{"compound": "densified a-SiO2", "system": "one NH3 molecule, bottleneck geometry for a single cell: centre to nearest atom of the empty glass 1.52 Å, ring composition 10 Si and 10 O, shortest guest–glass separation H···O 1.79 Å", "method": "r²SCAN+rVV10", "remark": "the glass is a bond-switching model; one of the path's saddles is unconfirmed, so the barrier may be too low; a lower path may be missing", "jump distance [angstrom]": 3.5, "max net atomic shift over the hop (glass atoms only) [angstrom]": 0.5, "Em of that single hop from its higher-energy site (coarser settings) [eV]": 0.67, "migration energy Em for that individual jump from its deeper side, computed with coarser settings [eV]": 1.25}
{"compound": "a-InGaZnO4", "system": "Zn atom (with a share of the trapped electrons; neighbours O at 1.99, 2.00 and 2.18 Å; nearest metal Ga at 2.51 Å; 1.81 Å from the defect) at an O vacancy (charge 0; the missing O was bonded to 1 In, 1 Ga and 2 Zn; nearest metals Ga at 1.7 Å, Zn at 1.8 Å, Zn at 2.3 Å, In at 2.4 Å and Zn at 3.2 Å)", "method": "HSE06 ΔSCF on r²SCAN geometries", "remark": "not checked against measurements; a learned potential made the glass", "zinc 2p core-level binding energy minus its mean value in the film without defects [eV]": -0.30}